* Cu2HfSeS2 (C2/m): r2SCAN electron mass (along b) 0.39 m_e, electron mass (at 14° from [101]) 1.1 m_e, electron mass (at 27° from c) 2.5 m_e
* Ag1 Al2 Hf2 Ni3 (P3m1, trigonal): r2SCAN field gradient Vzz (Ag) -6.45 ×10²¹ V/m², field gradient's asymmetry (Ag) 0.00
* H5 K1 O9 S2 (P2_1/c, monoclinic): r2SCAN r2SCAN gap without the coupling 6.34 eV
* C3 In2 Zr5 (R-3m, rhombohedral): r2SCAN nearest neighbours (Zr–C) 2.26 Å, nearest neighbours (Zr–In) 3.17 Å